Simulation summary

diamond-cubic Ge, substitutional P (PGe), 1 in 32 by DFT-PBEsol -> a-axis lattice constant 5.688 angstrom, average distance from the dopant site to its 4 nearest neighbors 2.428 angstrom, ΔV_atom/V_atom 0.021 %